First-principles data

Q: What does r2SCAN+rVV10 give for monoclinic Na3LuY2(P2S6)3 (P21, monoclinic)?
A: The density is 3.08 g/cm^3, the E_compound − E_competing phases is 2 meV per atom and the cohesive energy of the solid is 4.18 eV per atom.

Task: estimate the DD-r2SCANH with spin-orbit coupling result for orthorhombic BWO (Pca21, orthorhombic).
Answer: theoretical energy gap 3.73 eV

Task: estimate the r2SCAN meta-GGA result for tetragonal Mo3Si4 (I4/mmm, tetragonal).
Answer: V/N 13.7 Å^3/atom

Q: What does an estimate of Ce³⁺'s light (r2SCAN+U ΔSCF and a learned potential's force constants) give for monoclinic C2AS (P21, monoclinic)?
A: The estimated Ce³⁺ Stokes shift is 0.31 eV and the predicted full width at half maximum of each of the two Ce³⁺ emission sub-bands at 300 K is 232 meV.